Calculations on LaY3S6 (P2_1/m, #11) with r²SCAN yield a principal EFG component Vzz at the La site of -3.72 ×10²¹ V/m², an EFG asymmetry parameter η at the La site of 0.49, a La NQCC (absolute value) of 18.5 MHz and a maximum lanthanum nuclear quadrupole resonance (NQR) frequency of 3.87 MHz.

Calculations on SrIrF6 (R-3, #148) with HSE yield a largest absolute integrated magnetization in any Ir atomic sphere of 0.55 μ_B.

Calculations on Ag3O (P2_1/m, #11) with r²SCAN yield a colour parameter L* of 65, a CIELAB a* of 0.00, a CIE b* of 0.00 and a C* of 0.00.

Calculations on Rb4PbBr6 (R-3c, #167) with r²SCAN+rVV10 yield an electron density-of-states effective mass of 2.7 m_0, an effective density of states at the conduction band edge at room temperature of 1.1e+20 cm⁻³, a splitting between the lowest and second-lowest conduction bands of 0.00 eV, a mh of 3.8 m_0, a valence-band density-of-states effective mass of 4.7 m_0 and an effective valence band density of states (300 K) of 2.5e+20 cm⁻³.